perfluoro-1,3-butadiene on the bare Cu(100) surface, associative (non-dissociative) adsorption at 0.99 nm⁻²; vdW-DF2; shortest interfacial C-Cu bond, adsorbate C to substrate Cu: 2.05 Å